Calculated properties

substitutional Zn on an Al site near the amorphous Al2O3/amorphous InGaZn4O7 interface, 5.2 Å into the amorphous Al2O3 from interface 1, at a site bonded to 4 O by HSE06 (remark: one site in one model; a metastable level; this method missed its lab check) -> E_t − E_v (+1/0), a-InGaZn4O7 1.06 eV, thermodynamic transition level (+1/0), energy below the conduction band minimum of amorphous InGaZn4O7 1.41 eV, E_t − E_v (+1/0), a-Al2O3 1.21 eV, thermodynamic transition level (+1/0), energy below the conduction band minimum of amorphous Al2O3 4.23 eV
vacant O site near the boundary between non-crystalline HfO2 and non-crystalline InGaZn4O7, 6.6 Å into the amorphous InGaZn4O7 from interface 2, at a site bonded to 1 Ga + 1 In + 2 Zn by r²SCAN (remark: one site in one model; one charge is only metastable; the glass itself may hold the carrier; a lower structure may be missing; the same calculation in HSE06 missed its lab check) -> E_t − E_v (+2/+1), a-InGaZn4O7 2.19 eV, E_t − E_v (+2/0), a-InGaZn4O7 1.63 eV